- θ-CuAl$_{2}$ with Ni substituted on Al sites at the (112)[1$\bar{1}$0] symmetric tilt grain boundary, substituted for the most compressed Al atom, one solute atom per 0.83 nm² of grain boundary: r²SCAN (remark: not checked against measurements) segregation energy from a substitutional site in bulk CuAl2 (negative if bound) -1.04 eV